At the r2SCAN+rVV10 level, rhombohedral ordered In₀.₅Al₀.₅As in R3m, rhombohedral shows a mean Bader basin volume V_Bader of In of 22.3 Å3, a mean Bader basin volume V_Bader of Al of 8.0 Å3 and a mean Bader basin volume V_Bader of As of 35.4 Å3.

At the DFT (r2SCAN) level, rhombohedral CdGaPS in R3m, rhombohedral shows a mean Bader basin volume V_Bader of Cd of 20.4 Å3, a mean Bader basin volume V_Bader of Ga of 14.9 Å3, a mean Bader basin volume V_Bader of P of 27.8 Å3 and a mean Bader basin volume V_Bader of S of 26.9 Å3.

At the DFT (r2SCAN) level, orthorhombic zirconium gallium antimonide Zr₅Ga₂Sb₂ in Cmce, orthorhombic shows a mean Bader basin volume V_Bader of Zr of 16.7 Å3, a mean Bader basin volume V_Bader of Ga of 23.0 Å3 and a mean Bader basin volume V_Bader of Sb of 32.6 Å3.

At the r2SCAN+rVV10 level, monoclinic C₁₅H₉ClO in P2₁, monoclinic shows a mean Bader basin volume V_Bader of C of 10.3 Å3, a mean Bader basin volume V_Bader of H of 6.3 Å3, a mean Bader basin volume V_Bader of O of 19.5 Å3 and a mean Bader basin volume V_Bader of Cl of 29.8 Å3.

According to r2SCAN+U, trigonal barium lead iron oxide Ba₃PbFe₂O₉ in P3̄m1, trigonal has a mean Bader basin volume V_Bader of Ba of 21.0 Å3, a mean Bader basin volume V_Bader of Pb of 12.7 Å3, a mean Bader basin volume V_Bader of Fe of 7.1 Å3 and a mean Bader basin volume V_Bader of O of 12.4 Å3.

According to r2SCAN+rVV10, rhombohedral rubidium uranium plutonium sulfide Rb₃UPu₃S₈ in R3̄m, rhombohedral has a mean Bader basin volume V_Bader of Rb of 28.4 Å3, a mean Bader basin volume V_Bader of U of 19.8 Å3, a mean Bader basin volume V_Bader of Pu of 20.9 Å3 and a mean Bader basin volume V_Bader of S of 33.1 Å3.

At the DFT (r2SCAN) level, monoclinic intermetallic TiNiPd₃ in C2/m, monoclinic shows a mean Bader basin volume V_Bader of Ti of 9.5 Å3, a mean Bader basin volume V_Bader of Ni of 12.2 Å3 and a mean Bader basin volume V_Bader of Pd of 16.2 Å3.

At the r2SCAN+U level, calcite-type iron borate shows a mean Bader basin volume V_Bader of Fe of 7.5 Å3, a mean Bader basin volume V_Bader of B of 1.4 Å3 and a mean Bader basin volume V_Bader of O of 12.0 Å3.